Computed values

| compound | space group | case | functional | result |
|---|---|---|---|---|
| Th₃Sn | Pm3̄m, cubic | face: (1 0 0) | r²SCAN | surface energy of the lowest termination of (100) 0.98 J/m²; work function of the lowest termination of (100) 3.26 eV |
| SmIr₃B₂ | P6/mmm, hexagonal | - | r²SCAN | shear modulus 125 GPa; Young's modulus 323 GPa |
| NaBaGe | Cmcm, orthorhombic | - | DFT-LDA | formation energy -0.43 eV/atom |
| Ba7Cr(O2)8 | Cm | (201) surface | r²SCAN | surface energy 0.32 J/m2 |